formula & space group & system & expt. & method & remark & result \\
\hline
Pt₄Cu₃ (100) & I4/mmm & 6.8 Å thick layer & - & HSE06 & doubtful: it includes the strain energy of another functional's geometry & E_surf 1.7 J m⁻² \\
K2CdGeO4 & I-4 & - & - & r2SCAN & - & ΔE_f -1.8 eV/atom \\
Mg₂Pb₂Se₃Te (010) & P1 & 10.4 Å thick layer & - & PET-MAD-S 1.6 (machine-learned potential) & doubtful: the cell's symmetry or starting geometry may have kept it from a lower structure & E_surf 0.4 J m⁻² \\
SnPtSe₄ & C2/m & As incorporated on the Se sublattice (next to 2 Pt and 1 Sn), substituted fraction x = 1/24 & - & r²SCAN+D3(BJ) & - & substitution energy E_sub 1.0 eV \\
AlTe & Fm3̄m & - & - & PBEsol & - & incompressibility 59 GPa \\
Ba₃SrCd₄Sb₄Br₄ & Pm & - & - & HSE06 & doubtful: it includes the strain energy of another functional's geometry & energy of mixing ΔE_mix (reference states: SrCdSbBr and BaCdSbBr, both in space group R3̄m) -1.016 meV atom⁻¹ \\
RbLiCrO4 & P31c & neutral Rb vacancy, 42-atom cell & - & r²SCAN+rVV10 & - & net spin magnetisation per cell 1 μB; maximum spin magnetic moment on a single atom 0.081 μB \\
RuCo & R3̄m & Ag incorporated on the Ru sublattice (next to 6 Co and 6 Ru), doped with 25% silver & - & r2SCAN & - & cell length a 2.643 angstrom; length of lattice vector c 51.37 angstrom; ⟨d⟩ from the doped site to its 12 NNs 2.710 angstrom; relative change in volume per atom 2.755 % \\
La₂AgF₈ & C2/m & - & - & r2SCAN & - & cell length a 7.569 angstrom; lattice constant b 11.33 angstrom; length of lattice vector c 4.423 angstrom; mass density 4.883 g/cm^3; average nearest-neighbour interatomic distance 2.233 angstrom; lattice angle β of the conventional cell 105.5 degrees \\
ScPd6Pb2 & P-62m & - & - & PET-OMAD-S (machine-learned potential) & - & ΔE_f -0.4 eV/atom \\
BaOsTeO6 & P312 & neutral Ba interstitial, 27-atom cell & - & PBEsol & - & calculated max. energy gap near E_F 0.276 eV; calculated energy gap between occupied and unoccupied states 0.000 eV \\
MgLa₂YN & P4/mmm & neutral La vacancy defect, 30-site supercell & - & AM05 & - & D(E) averaged from about 0.4 eV below to about 0.4 eV above E_F 0.870 states/eV per atom \\
PbSn₄SeTe₄ (100) & I4/mmm & 6.6 Å thick layer & - & PBEsol & - & E_surf 0.5 J m⁻² \\
CsCuSe₄ & P2₁2₁2₁ & neutral Cu vacancy defect, 48-site supercell & - & DD-r²SCANH & doubtful & net spin magnetisation per cell 1 μB \\
La₂Pd₄Ga₃Al & C222 & Cu incorporated on the Pd sublattice (site 1 of 3), substituted fraction x = 1/12 & - & r2SCAN & - & D(E) averaged from about 0.4 eV below to about 0.4 eV above E_F 0.630 states/eV per atom \\
InGa4AsSb4 & Cm & neutral Ga vacancy (site 2 of 4), 30-atom cell, from the pure elements & - & LDA & doubtful: it includes the strain energy of another functional's geometry & E_f 2.3 eV \\
Ta₂Nb₅Rh & I4/mmm & - & - & r2SCAN & - & cell length a 4.601 angstrom; length of lattice vector c 13.13 angstrom \\
KHBr₂ & I4/mcm & - & - & HSE06 & - & incompressibility 12 GPa \\
MgCd2Sn3O6 & P1 & S substituting for O (next to 2 Cd and 2 Sn), 1 in 12 & - & LDA & - & calculated max. energy gap near E_F 1.434 eV; calculated energy gap between occupied and unoccupied states 1.434 eV \\
CoSn₂ & I4/mcm & Hf incorporated on the Co sublattice, substituted fraction x = 1/8 & - & HSE12 & - & D(E) averaged from about 0.4 eV below to about 0.4 eV above E_F 0.328 states/eV per atom \\
C14 TaCo₂ & - & Mn incorporated on the Ta sublattice, substituted fraction x = 1/12 & - & r²SCAN+rVV10 & - & substitution energy E_sub -0.4 eV \\
marcasite-type OsTe₂ (010) & - & 6.4 Å thick layer & - & PBEsol & - & ionization potential 4.8 eV \\
FeIrRhPd & P4mm & neutral Fe vacancy defect, 32-atom host supercell, chemical potentials taken from the elemental phases & - & r2SCAN & - & E_f 1.6 eV \\
Mo₂S₃Te & C2/m & - & - & r²SCAN+rVV10 & - & calculated max. energy gap near E_F 0.662 eV; calculated energy gap between occupied and unoccupied states 0.662 eV \\
MoSTe & P3m1 & - & - & r²SCAN+D3(BJ) & - & calculated energy gap between occupied and unoccupied states 0.000 eV \\
Ti₅Te₄ & I4/m & neutral Te vacancy defect, in the titanium-rich limit, using a cell of 27 atoms & - & PBEsol & - & E_f 2.1 eV \\
NpPd₂Si₂ (100) & I4/mmm & 6.0 Å thick layer & - & PBEsol & not the ground state & average nearest-neighbour interatomic distance 2.507 angstrom; distance between the top and bottom atomic planes of the slab 4.188 angstrom; minimum nearest-neighbour distance 2.366 angstrom \\
LiLaAg2P2 & - & (10-10) film, about 15 Å thick (on the ordered crystal's own axes), with Au for the outermost Ag & - & mBEEF & - & ionization potential 3.7 eV \\
CrTaC₂ & R3̄m & - & - & r2SCAN & - & D(E) averaged from about 0.4 eV below to about 0.4 eV above E_F 0.336 states/eV per atom; spin polarization near the Fermi level 28.92 %; maximum spin magnetic moment on a single atom 2.352 μB \\
wolframite-type ScTaO₄ & P2/c & Lu incorporated on the Ta sublattice, doped with 12.5% lutetium & - & HSE06 & - & calculated max. energy gap near E_F 3.810 eV; calculated energy gap between occupied and unoccupied states 1.593 eV; net spin magnetisation per cell 2 μB; maximum spin magnetic moment on a single atom 0.777 μB \\
Co2N & - & (100) film, about 8 Å thick, with Ir for the outermost Co & - & vdW-DF3-opt2 & - & D(E) averaged from about 0.2 eV below to about 0.2 eV above E_F 0.894 states/eV per atom \\
normal spinel Mg2SnO4 & Fd-3m & - & longitudinal speed of sound 6.83 km/s (spinel, polycrystal), transverse speed of sound 3.91 km/s (spinel, polycrystal) & PBEsol & - & longitudinal sound velocity v_l (polycrystalline) 7.036 km s⁻¹; speed of sound (shear waves, polycrystal) 3.703 km s⁻¹; Debye temperature from elastic wave velocities 549.7 K \\